{"formula": "CaMgNiGa2", "sg": "P4/mmm", "xc": "TASK", "density of states within about 0.2 eV of the Fermi level [states/eV per atom]": 0.377}
{"formula": "tetragonal CoGaGe", "sg": "P4/nmm", "xc": "rSCAN", "density of states within about 0.2 eV of the Fermi level [states/eV per atom]": 0.307, "spin polarisation near the Fermi level [%]": 15.43, "largest spin moment on one atom [μB]": 0.694}
{"formula": "orthorhombic Cr2Co3Ir3", "sg": "Fmmm", "case": "+0.75% uniaxial strain along [100]", "xc": "r2SCAN", "remark": "doubtful", "computed band gap [eV]": 0.0}
{"formula": "orthorhombic SiTe (silicon monotelluride)", "sg": "Cmc21", "case": "+1.5% uniaxial strain along [001]", "xc": "rev-vdW-DF2", "electron effective mass [electron masses]": 0.21}
{"formula": "Ca2NiZn2", "sg": "Immm", "xc": "PBEsol", "formation energy [eV per atom]": -0.2}
{"formula": "trigonal NbWRh6", "sg": "P-3m1", "xc": "PET-OMat-S (machine-learned potential)", "remark": "without LO-TO splitting", "highest zone-center phonon [cm⁻¹]": 250}
{"formula": "orthorhombic Mn2HgS2Te", "sg": "Imm2", "xc": "r2SCAN", "remark": "not the ground state", "hole mass (harmonic mean over directions) [m_e]": 0.204, "largest spin moment on one atom [μB]": 4.303}
{"formula": "orthorhombic MgAl2Se4", "sg": "Aem2", "xc": "TPSS", "hole mass (harmonic mean over directions) [m_e]": 1.248}
{"formula": "hexagonal CsIrS2", "sg": "P63/mmc", "xc": "LDA", "bulk modulus [GPa]": 86}
{"formula": "Cs5AuO2Te", "sg": "P4/mmm", "case": "-1.5% uniaxial strain along [001]", "xc": "r2SCAN", "remark": "doubtful", "electron effective mass [electron masses]": 1.00}
{"formula": "monoclinic ZrMoSn2S8", "sg": "C2/m", "xc": "MACE-MPA-0 (machine-learned potential)", "volume [Å³ per atom]": 23}
{"formula": "rhombohedral In4Ge3", "sg": "R-3m", "xc": "r2SCAN", "volume [Å³ per atom]": 24}
{"formula": "trigonal CdZn5SSe5", "sg": "P3m1", "case": "-2.4% uniaxial strain along [11-20]", "xc": "r2SCAN", "volume [Å³ per atom]": 23}
{"formula": "rhombohedral KInBr3", "sg": "R-3", "xc": "PBEsol", "volume [Å³ per atom]": 35}
{"formula": "cubic Ta2MoOs", "sg": "Fm-3m", "xc": "r2SCAN", "formation energy [eV per atom]": -0.5}
{"formula": "cubic Laves phase YCo2", "xc": "PBEsol", "remark": "without LO-TO splitting", "highest zone-center phonon [cm⁻¹]": 252}
{"formula": "orthorhombic Ag3Sn", "xc": "r²SCAN-L", "density of states within about 0.2 eV of the Fermi level [states/eV per atom]": 0.276}
{"formula": "Fe3Co2Al3", "sg": "R3m", "xc": "EAM (force field)", "bulk modulus [GPa]": 133}
{"formula": "cubic HfCrRuAl", "sg": "F-43m", "case": "+1.6% biaxial strain in the (111) plane", "xc": "rSCAN", "largest spin moment on one atom [μB]": 3.289}
{"formula": "Sc4RhAu2Ga", "sg": "R-3m", "xc": "MACE-MPA-0 (machine-learned potential)", "remark": "without LO-TO splitting", "highest zone-center phonon [cm⁻¹]": 202}
{"formula": "tetragonal Ti4NbMo5", "sg": "P4/mmm", "xc": "r²SCAN-L", "density of states within about 0.2 eV of the Fermi level [states/eV per atom]": 1.538}
{"formula": "CaCrH6", "sg": "R-3", "xc": "PBEsol", "remark": "without LO-TO splitting", "highest zone-center phonon [cm⁻¹]": 1494}
{"formula": "Ca2AuZn2", "sg": "Immm", "xc": "PBEsol", "formation energy [eV per atom]": -0.5}
{"formula": "CoRu5Sn6", "sg": "C2/m", "case": "+2.4% biaxial strain in the (001) plane, other dimensions held", "xc": "LDA", "magnetic moment [μB per atom]": 0.2}
{"formula": "ZrPt4Se8Te2", "sg": "P3m1", "xc": "rVV10", "density of states within about 0.4 eV of the Fermi level [states/eV per atom]": 0.315, "shear modulus (Hill average) [GPa]": 26.87, "Young's modulus (Hill average) [GPa]": 67.77, "elastic constant C11 [GPa]": 132.4, "elastic constant C12 [GPa]": 42.04, "elastic constant C13 [GPa]": 28.51}
{"formula": "tetragonal Ti3Ru2Cu", "sg": "P4/mmm", "xc": "PET-MAD-S 1.6 (machine-learned potential)", "formation energy [eV per atom]": -0.6}
{"formula": "CrSn2", "sg": "P6222", "xc": "v2-sregTM", "density of states within about 0.2 eV of the Fermi level [states/eV per atom]": 0.616, "spin polarisation near the Fermi level [%]": -0.22, "largest spin moment on one atom [μB]": 2.892}
{"formula": "MgV2F12", "sg": "I-42d", "xc": "r2SCAN", "largest spin moment on one atom [μB]": 0.000}
{"formula": "tetragonal MgAu5P", "sg": "P4/mmm", "xc": "PBEsol", "computed band gap [eV]": 0.0}
{"formula": "tetragonal TiNbN2", "sg": "P4/mmm", "case": "+1.6% biaxial strain in the (001) plane", "xc": "HSE06", "computed band gap [eV]": 0.0}
{"formula": "CrB-type zirconium monosilicide", "case": "-3% uniaxial strain along [001], other dimensions held", "xc": "HSE06", "density of states within about 0.2 eV of the Fermi level [states/eV per atom]": 0.217, "mean Fermi velocity [10⁵ m/s]": 6.088, "energy relative to the unstrained cell [meV/atom]": 13.99, "uniaxial stress, positive in tension [GPa]": -8.851}
{"formula": "KVSe2", "sg": "P63/mmc", "xc": "PBEsol", "shear modulus (Hill average) [GPa]": 40.62, "Young's modulus (Hill average) [GPa]": 99.85, "elastic constant C11 [GPa]": 112.4, "elastic constant C12 [GPa]": 38.79, "elastic constant C13 [GPa]": 27.91}